Simulation summary

| crystal | space group | case | theory | remark | result |
|---|---|---|---|---|---|
| Co6 Ta1 Ti1 | P4/mmm | Hf dopant on a Ta site (Hf_Ta), 1-in-4 replacement | DFT (r2SCAN) | - | average DOS within approximately ±0.4 eV of the Fermi level 0.927 states/eV per atom |
| Mo2 Se8 Ta1 W1 | Pmm2 | neutral vacant Se site (Va_Se) (next to 2 Mo and 1 Ta), 24 atoms/cell | PBE+D3(BJ) | - | average DOS within approximately ±0.4 eV of the Fermi level 0.233 states/eV per atom |
| As4 Mg1 Rh6 | P-6m2 | - | DFT (PBEsol) | - | average DOS within approximately ±0.4 eV of the Fermi level 0.468 states/eV per atom |
| Fe1 Ni1 Pt1 | P3m1 | Cu dopant on a Pt site (Cu_Pt), x_Cu = 11.1% | DFT (PBE) | - | average DOS within approximately ±0.4 eV of the Fermi level 0.928 states/eV per atom; spin polarization ratio near the Fermi energy -53.65 %; total spin moment ms of the cell 33.78 Bohr magnetons; largest atomic spin magnetic moment 2.857 Bohr magnetons |
| B4 Y1 | P4/mbm | - | rSCAN | - | average DOS within approximately ±0.4 eV of the Fermi level 0.111 states/eV per atom |
| Hf4 N6 Ti1 Zr1 | Cm | Nb dopant on a Hf site (Nb_Hf) (site 1 of 4), x_Nb = 25% | LAK | - | average DOS within approximately ±0.4 eV of the Fermi level 0.326 states/eV per atom |
| S5 Se1 Sn2 Ta1 | - | neutral vacant Se site (Va_Se) in a sheet, 36 atoms/cell | DFT (PBEsol) | - | average DOS within approximately ±0.4 eV of the Fermi level 0.175 states/eV per atom |
| Ba1 Eu1 O6 Ti2 | I-42m | - | DFT-LDA | doubtful | average DOS within approximately ±0.4 eV of the Fermi level 0.591 states/eV per atom; spin polarization ratio near the Fermi energy 66.57 % |
| Pt1 S1 Se3 Sn1 | P3m1 | Br dopant on a S site (Br_S), 1-in-4 replacement | PBE+D3(BJ) | - | average DOS within approximately ±0.4 eV of the Fermi level 0.249 states/eV per atom |
| La2Pd4Zn3Ge3 | P6/mmm | - | DFT (PBEsol) | - | average DOS within approximately ±0.4 eV of the Fermi level 0.429 states/eV per atom |
| Sr3Ca5In2Bi2 | Fmm2 | - | DFT (PBE) | - | average DOS within approximately ±0.4 eV of the Fermi level 0.668 states/eV per atom; Ca4InBi–Sr4InBi mixing energy (P4mm endmembers as reference) -17.50 meV/atom |
| Ba2RuSnO6 | Fm-3m | - | r2SCAN+rVV10 | doubtful | average DOS within approximately ±0.4 eV of the Fermi level 0.343 states/eV per atom; spin polarization ratio near the Fermi energy -83.84 % |
| C4 Nb1 Si3 | P3m1 | vanadium dopant on a Nb site, 1-in-4 replacement | DFT-LDA | - | average DOS within approximately ±0.4 eV of the Fermi level 0.247 states/eV per atom; total spin moment ms of the cell 0.004 Bohr magnetons; largest atomic spin magnetic moment 0.002 Bohr magnetons |
| C1 Ge2 Si1 | Pmm2 | P dopant on a C site (P_C), x_P = 12.5% | DFT (PBE) | doubtful: the cells may differ in a second way, such as a distortion that only some of them made, so their differences needn't come from the stated change | average DOS within approximately ±0.4 eV of the Fermi level 0.170 states/eV per atom |
| Hf1 W4 Zr1 | F-43m | neutral vacant W site (Va_W), 24 atoms/cell | revPBE | - | average DOS within approximately ±0.4 eV of the Fermi level 0.737 states/eV per atom |
| Co1 Ir1 Ni5 Pd1 Si8 | Pm | - | DFT-LDA | - | average DOS within approximately ±0.4 eV of the Fermi level 0.287 states/eV per atom |
| Ge4 Si1 Sn3 | P3m1 | Al dopant on a Si site (Al_Si), 1-in-4 replacement | r2SCAN+rVV10 | - | average DOS within approximately ±0.4 eV of the Fermi level 0.115 states/eV per atom |
| Te4 Ti1 W1 | - | isolated sheet | DFT (r2SCAN) | - | average DOS within approximately ±0.4 eV of the Fermi level 0.597 states/eV per atom |
| Mo1 N2 Nb1 | P3m1 | - | DFT (PBE) | - | average DOS within approximately ±0.4 eV of the Fermi level 0.335 states/eV per atom |
| Ag5 Cu1 Sn2 | Pm | Au dopant on an Ag site (Au_Ag) (site 2 of 5), ε_biaxial = +0.8%, strain plane (001) in the ordered-cell basis, Au doping level 20% | DFT (PBEsol) | - | average DOS within approximately ±0.4 eV of the Fermi level 0.275 states/eV per atom |
| O2 Ru1 | Pa-3 | - | DFT (r2SCAN) | - | average DOS within approximately ±0.4 eV of the Fermi level 0.465 states/eV per atom |
| Mg3AsBi | Pm | - | DFT (PBEsol) | doubtful: this method may have relaxed the cell to another structure than the given one | average DOS within approximately ±0.4 eV of the Fermi level 0.092 states/eV per atom |
| Au | Im-3m | - | DFT (PBE) | - | average DOS within approximately ±0.4 eV of the Fermi level 0.239 states/eV per atom |
| Ge1 Ni6 Si1 | P4/mmm | Al dopant on a Ni site (Al_Ni) (next to 8 Ni and 4 Si), x_Al = 16.7% | DFT (r2SCAN) | - | average DOS within approximately ±0.4 eV of the Fermi level 0.594 states/eV per atom |
| Sn3Si3C2Ge4 | Pmm2 | As substituting for Ge (site 4 of 4), 25% As | DFT (PBEsol) | - | average DOS within approximately ±0.4 eV of the Fermi level 0.275 states/eV per atom |
| TiTaC2 | R-3m | W substituting for Ta, 1 in 8 | DFT (r2SCAN) | - | average DOS within approximately ±0.4 eV of the Fermi level 0.284 states/eV per atom |
| B2 Co1 Fe3 | Fmm2 | +1.6% biaxial strain in the (010) plane, {110} in the parent tetragonal cell | DFT (PBE) | - | average DOS within approximately ±0.4 eV of the Fermi level 0.803 states/eV per atom; spin polarization ratio near the Fermi energy -13.19 %; largest atomic spin magnetic moment 1.757 Bohr magnetons |
| Ge1 Si1 Ti1 | P2/c | - | DFT (PBE) | - | average DOS within approximately ±0.4 eV of the Fermi level 0.354 states/eV per atom |
| Sn3 Te8 Zr1 | R-3m | - | DFT (PBE) | - | average DOS within approximately ±0.4 eV of the Fermi level 0.664 states/eV per atom |
| In2 P1 Sb1 | R3m | neutral vacant P site (Va_P), 28 atoms/cell | DFT-LDA | - | average DOS within approximately ±0.4 eV of the Fermi level 0.260 states/eV per atom |
| Mo1 Nb1 Se3 Te1 | P3m1 | - | optB88-vdW | - | average DOS within approximately ±0.4 eV of the Fermi level 0.462 states/eV per atom |
| D022 NbAl3 | - | vanadium dopant on a Nb site, 1-in-9 replacement | DFT (PBEsol) | - | average DOS within approximately ±0.4 eV of the Fermi level 0.169 states/eV per atom |